First-principles data

- neptunite (K0.5NaLi0.5FeTiSi4O12): r²SCAN+U shifted to the HSE06 gap RI at 589 nm (vibration direction 3° from a) 1.73, n (λ = 589 nm, E nearly ⊥ ab) 1.79, refractive index n_b at 589 nm 1.80
- FeLa2TlO6 (P2_1/c): r²SCAN+U lanthanum 5d occupation number per atom 1.2, occupied La 5d band centre relative to the VBM -3.03 eV, lanthanum 4f occupation number per atom 0.2, occupied La 4f band centre relative to the VBM -2.18 eV, iron 3d occupation number per atom 5.6, occupied Fe 3d band centre relative to the VBM -5.88 eV
- PdZnF4 (I-4): DFT-r2SCAN r2SCAN band gap before spin-orbit correction 0.77 eV
- LiAgPbI4 (Imma): r²SCAN+rVV10 cell volume per atom 36.0 Å³/atom
- Au6Ca5Si4 (Cm): DFT-r2SCAN D(E_F) 0.38 per eV per atom
- Cu3Ni4Si (I4/mmm): DFT-r2SCAN ρλ along the worst axis 12.1 ×10⁻¹⁶ Ω m²
- Ga2Ni2Sr (I4/mmm): DFT-r2SCAN absolute value of eQV_zz/h at the nickel nucleus 3.63 MHz, highest zero-field quadrupole resonance frequency of the Ni nuclei 1.81 MHz, V_zz at the Ga nucleus 5.00 ×10²¹ V/m², gallium electric field gradient (EFG) asymmetry parameter 0.00, absolute value of eQV_zz/h at the gallium nucleus 20.7 MHz, highest zero-field quadrupole resonance frequency of the Ga nuclei 10.3 MHz
- P (C2/m): r²SCAN+rVV10 energy separation ΔE to the next valence band 0.07 eV